Simulation summary

## stannite-type Cu<sub>2</sub>HgSiTe<sub>4</sub>, ε_[110] = +1.5%, uniaxial
MACE-MPA-0 (machine-learned potential) results
strain energy E<sub>s</sub>: 1.014 meV atom⁻¹
σ<sub>uniaxial</sub> (tensile > 0): 0.755 GPa

## Sb<sub>4</sub>S<sub>3</sub>Te<sub>3</sub> (C2/m, monoclinic)
PBE+D3(BJ) results
minimum distance from Sb to its nearest neighbors: 2.598 Å
longest Sb bond length in the first coordination shell: 3.059 Å

## ZrTa<sub>2</sub> intermetallic (I4/mmm, tetragonal), ε_[001] = -1.5%, uniaxial
PET-MAD-S 1.6 (machine-learned potential) results
wavenumber of the lowest-lying optical phonon at the Brillouin zone centre (negative if imaginary): 121.1 cm⁻¹

## HfTiWC (P-6m2)
r2SCAN results
enthalpy of formation: -0.26 eV atom⁻¹